Calculated properties

[r²SCAN] InGaZnO4 (amorphous), Zn atom (neighbours O at 2.07, 2.08, 2.10 and 2.15 Å; H at 1.65 Å; nearest metal Zn at 2.74 Å; 1.65 Å from the defect) at an O vacancy holding one H (charge 0; as H on metal; the missing O was bonded to 1 In and 3 Zn; nearest metals In at 1.6 Å, Zn at 2.2 Å, Zn at 2.3 Å, Zn at 3.0 Å and In at 3.2 Å) (remark: not checked against measurements; a learned potential made the glass; it may ionize in a larger cell; the isotropic part lacks core polarization; this form is never the stable one in HSE06): isotropic ⁶⁷Zn hyperfine coupling constant = 218 MHz, ⁶⁷Zn HFC tensor principal value of least magnitude = 210 MHz, ⁶⁷Zn hyperfine tensor eigenvalue of second-largest magnitude = 213 MHz, largest-magnitude ⁶⁷Zn A-tensor principal component = 230 MHz